Calculations on ScP5O14 in Pnma, #62 with r2SCAN yield a shear modulus μ of 34 GPa and a modulus of elasticity in tension of 87 GPa. With r2SCAN, we obtain for double perovskite La2MgSnO6 an average sound velocity vm of 3.81 km/s, a fastest elastic wave speed in any crystal direction of 6.43 km/s, a minimum acoustic velocity v_min over all propagation directions of 3.18 km/s, a Zac (polycrystalline) of 40.7 MRayl and a minimum lattice thermal conductivity at room temperature (Cahill model) of 1.11 W/m·K. Calculations on Ba4In2Te2S5 in P4/mbm with HSEsol (remark: without LO-TO splitting) yield a highest optical phonon frequency at Γ of 364 cm^-1. With r2SCAN, we obtain for Zn3MnS4 in P3m1, #156 a V/N of 20 A^3/atom. Calculations on ScFe6Ge4 in R-3m, #166 with r2SCAN yield a largest local moment of 2.71 Bohr magnetons, a net magnetization of 0.00 T, an absolute spin polarisation at the Fermi level of 0.00 % and an energy gain of the FM state over the most stable alternative spin configuration of -20 meV per magnetic atom. Calculations on ZnBe2Te3 in Cc, #9 with HSE06 yield a HSE06 BTE lattice thermal conductivity κL in the best-conducting direction at room temperature of 18.97 W/m·K. With r2SCAN, we obtain for Sc2SnTe4 in Pnma, #62 a net spin moment of 0.0 μ_B/atom. As measured, ZnGeP2 (I-42d) has a smallest direct gap of 2.34 eV (chalcopyrite, 298 K, at Gamma) and a density of 4.17 g/cm³ (chalcopyrite). With HSE06+D3, we obtain for chalcopyrite-type ZnGeP2 a calculated smallest direct gap of 1.97 eV, a ρ_calc of 4.28 g/cm^3 and a formation energy ΔEcp relative to the most competing phases of -49 meV/atom.